Y6IrO12 [R-3] | optB88-vdW | largest on-site spin moment: 1.553 μ_B
BaYB12 [P4/mmm], neutral Y interstitial, 28-atom cell | HSE06 | near-Fermi-level density of states (DOS, window half-width ≈ 0.4 eV): 0.120 states/eV per atom
GaNiTlF6(11-20) surface [P312], 7.8 Å thick film | r2SCAN | valence band maximum below the vacuum level: 6.94 eV
KCsO [C2/m] | HSE06 | theoretical energy band gap: 1.68 eV